Calculated properties

Task: estimate the DFT-LDA result for Fe₂AgAl₃ (space group P4/mmm).
Answer: net magnetization 0.10 μ_B/atom

Q: What does TASK give for B₅N₄As (space group I-4)?
A: The calculated band gap is 3.79 eV.

Q: What does MACE-MPA-0 (machine-learned potential) give for L12 TiCo3 (space group Pm-3m)?
A: The lowest zone-center optical phonon frequency (negative if imaginary) is 155.5 cm^-1.

Q: What does PET-OMat-S (machine-learned potential) give for CrP₂ (space group P6₃/mmc)?
A: The formation energy from the elements is -0.34 eV/atom.